[r2SCAN] PtSi(010) surface (MnP prototype) with one fluorine adatom per simulation cell, cell cross-section parallel to the surface: 134 Å² (remark: not checked against measurements): fraction of reflected electrons that keep their in-plane wavevector = 0.72, fraction of electrons reflected into another band = 0.26